Calculated properties

With r2SCAN, we obtain for TaWZn₄ (space group F-43m) an optical reflectivity R at 450 nm of 48 %, an optical reflectivity R at 550 nm of 48 %, an optical reflectivity R at 633 nm of 50 % and an optical reflectivity R at 650 nm of 51 %.
With r2SCAN, we obtain for Rh₂PtZn₃ (space group P-3m1) an optical reflectivity R at 450 nm of 51 %, an optical reflectivity R at 550 nm of 55 %, an optical reflectivity R at 633 nm of 54 % and an optical reflectivity R at 650 nm of 54 %.
Calculations on La₂Pt₄SnGe₃ (space group P-4m2) with r2SCAN yield an optical reflectivity R at 450 nm of 40 %, an optical reflectivity R at 550 nm of 46 %, an optical reflectivity R at 633 nm of 52 % and an optical reflectivity R at 650 nm of 53 %.
Calculations on Y₂Ru₃Si (space group P6₃/mmc) with r2SCAN yield an optical reflectivity R at 450 nm of 57 %, an optical reflectivity R at 550 nm of 59 %, an optical reflectivity R at 633 nm of 58 % and an optical reflectivity R at 650 nm of 59 %.
Calculations on Mg2Ru2SnGe (space group P4mm) with r2SCAN yield an optical reflectivity R at 450 nm of 40 %, an optical reflectivity R at 550 nm of 49 %, an optical reflectivity R at 633 nm of 55 % and an optical reflectivity R at 650 nm of 55 %.
Calculations on tetrapalladium sulfide (Pd₄S) (space group P-42₁c) with r2SCAN yield an optical reflectivity R at 450 nm of 46 %, an optical reflectivity R at 550 nm of 44 %, an optical reflectivity R at 633 nm of 50 % and an optical reflectivity R at 650 nm of 51 %.
Calculations on Mg2Rh3Sn2 (space group R-3m) with r2SCAN yield an optical reflectivity R at 450 nm of 40 %, an optical reflectivity R at 550 nm of 53 %, an optical reflectivity R at 633 nm of 58 % and an optical reflectivity R at 650 nm of 59 %.
With r2SCAN, we obtain for Mg₅Tl₂ (space group Ibam) an optical reflectivity R at 450 nm of 78 %, an optical reflectivity R at 550 nm of 79 %, an optical reflectivity R at 633 nm of 78 % and an optical reflectivity R at 650 nm of 78 %.
Calculations on Er₂Ni₂In (space group Cmmm) with r2SCAN yield an optical reflectivity R at 450 nm of 49 %, an optical reflectivity R at 550 nm of 52 %, an optical reflectivity R at 633 nm of 59 % and an optical reflectivity R at 650 nm of 59 %.
With r2SCAN, we obtain for Ba₂Ag₂Au₃ (space group Cmcm) an optical reflectivity R at 450 nm of 43 %, an optical reflectivity R at 550 nm of 52 %, an optical reflectivity R at 633 nm of 56 % and an optical reflectivity R at 650 nm of 56 %.
With r2SCAN, we obtain for YbCdSn (space group P-62m) an optical reflectivity R at 450 nm of 58 %, an optical reflectivity R at 550 nm of 60 %, an optical reflectivity R at 633 nm of 58 % and an optical reflectivity R at 650 nm of 59 %.
Calculations on Ta4SiSb2 (space group I4/mcm) with r2SCAN yield an optical reflectivity R at 450 nm of 52 %, an optical reflectivity R at 550 nm of 52 %, an optical reflectivity R at 633 nm of 53 % and an optical reflectivity R at 650 nm of 54 %.
With r2SCAN, we obtain for Ba₃Pt₄In₂Ga₂ (space group P-3m1) an optical reflectivity R at 450 nm of 42 %, an optical reflectivity R at 550 nm of 62 %, an optical reflectivity R at 633 nm of 55 % and an optical reflectivity R at 650 nm of 55 %.
With r2SCAN, we obtain for Zr₆SnSb (space group Amm2) an optical reflectivity R at 450 nm of 49 %, an optical reflectivity R at 550 nm of 54 %, an optical reflectivity R at 633 nm of 56 % and an optical reflectivity R at 650 nm of 56 %.
With r2SCAN, we obtain for CaAg₂Ge (space group P4/nmm) an optical reflectivity R at 450 nm of 63 %, an optical reflectivity R at 550 nm of 61 %, an optical reflectivity R at 633 nm of 62 % and an optical reflectivity R at 650 nm of 62 %.
Calculations on Hf₂C (space group R-3m) with r2SCAN yield an optical reflectivity R at 450 nm of 36 %, an optical reflectivity R at 550 nm of 43 %, an optical reflectivity R at 633 nm of 52 % and an optical reflectivity R at 650 nm of 52 %.
With r2SCAN+rVV10, we obtain for RbAg₂Br₆ (space group C2/m) an optical reflectivity R at 450 nm of 10 %, an optical reflectivity R at 550 nm of 14 %, an optical reflectivity R at 633 nm of 19 % and an optical reflectivity R at 650 nm of 20 %.
With r2SCAN, we obtain for Mg₃Ni₄Ga (space group I4/mmm) an optical reflectivity R at 450 nm of 42 %, an optical reflectivity R at 550 nm of 51 %, an optical reflectivity R at 633 nm of 59 % and an optical reflectivity R at 650 nm of 60 %.
With r2SCAN, we obtain for Y3Mg2RhIr2Sn (space group Amm2) an optical reflectivity R at 450 nm of 55 %, an optical reflectivity R at 550 nm of 50 %, an optical reflectivity R at 633 nm of 52 % and an optical reflectivity R at 650 nm of 53 %.
Calculations on Ba₂Pd₃Cu (space group R-3m) with r2SCAN yield an optical reflectivity R at 450 nm of 45 %, an optical reflectivity R at 550 nm of 45 %, an optical reflectivity R at 633 nm of 50 % and an optical reflectivity R at 650 nm of 48 %.
With r2SCAN+rVV10, we obtain for La₄PS₃ (space group Pm-3m) an optical reflectivity R at 450 nm of 21 %, an optical reflectivity R at 550 nm of 13 %, an optical reflectivity R at 633 nm of 14 % and an optical reflectivity R at 650 nm of 19 %.
Calculations on TaCoGa₅ (space group P4/mmm) with r2SCAN yield an optical reflectivity R at 450 nm of 50 %, an optical reflectivity R at 550 nm of 49 %, an optical reflectivity R at 633 nm of 51 % and an optical reflectivity R at 650 nm of 52 %.
Calculations on LiRuGa2 (space group Fm-3m) with r2SCAN yield an optical reflectivity R at 450 nm of 58 %, an optical reflectivity R at 550 nm of 60 %, an optical reflectivity R at 633 nm of 62 % and an optical reflectivity R at 650 nm of 62 %.
With r2SCAN, we obtain for ZrIrP (space group P21/m) an optical reflectivity R at 450 nm of 50 %, an optical reflectivity R at 550 nm of 51 %, an optical reflectivity R at 633 nm of 52 % and an optical reflectivity R at 650 nm of 52 %.
Calculations on Cu₈Sb (space group I4/mmm) with r2SCAN yield an optical reflectivity R at 450 nm of 56 %, an optical reflectivity R at 550 nm of 62 %, an optical reflectivity R at 633 nm of 74 % and an optical reflectivity R at 650 nm of 76 %.
With r2SCAN, we obtain for TaPd2 (space group Immm) an optical reflectivity R at 450 nm of 49 %, an optical reflectivity R at 550 nm of 49 %, an optical reflectivity R at 633 nm of 52 % and an optical reflectivity R at 650 nm of 52 %.
With r2SCAN, we obtain for Sc₅SbSe₄ (space group Immm) an optical reflectivity R at 450 nm of 25 %, an optical reflectivity R at 550 nm of 21 %, an optical reflectivity R at 633 nm of 25 % and an optical reflectivity R at 650 nm of 27 %.
With r2SCAN, we obtain for ScHf4Zn5 (space group P4/mmm) an optical reflectivity R at 450 nm of 54 %, an optical reflectivity R at 550 nm of 56 %, an optical reflectivity R at 633 nm of 55 % and an optical reflectivity R at 650 nm of 55 %.
With r2SCAN+rVV10, we obtain for In2SnSe4 (space group C2/m) an optical reflectivity R at 450 nm of 38 %, an optical reflectivity R at 550 nm of 36 %, an optical reflectivity R at 633 nm of 34 % and an optical reflectivity R at 650 nm of 34 %.
Calculations on Ti₂Te (space group Cmcm) with r2SCAN yield an optical reflectivity R at 450 nm of 51 %, an optical reflectivity R at 550 nm of 52 %, an optical reflectivity R at 633 nm of 54 % and an optical reflectivity R at 650 nm of 55 %.
With r2SCAN, we obtain for Ta₂CoRh (space group P4/mmm) an optical reflectivity R at 450 nm of 52 %, an optical reflectivity R at 550 nm of 54 %, an optical reflectivity R at 633 nm of 58 % and an optical reflectivity R at 650 nm of 59 %.
Calculations on Sr3Ag2Ga9 (space group Immm) with r2SCAN yield an optical reflectivity R at 450 nm of 63 %, an optical reflectivity R at 550 nm of 62 %, an optical reflectivity R at 633 nm of 61 % and an optical reflectivity R at 650 nm of 61 %.